crystal; symmetry; system; method; remark; distance from Ge to Si (the 4th nearest Si) [Å]; stretching force constant between Ge and Si (the 4th nearest Si) [eV/Å²]
4H-SiC; P63mc; Ge on C's site, 4H polytype, hexagonal (h) C site, charge +1, 1 unpaired electron; r²SCAN; rough, as its electronic state depends on the k-points; 2.23; 10.6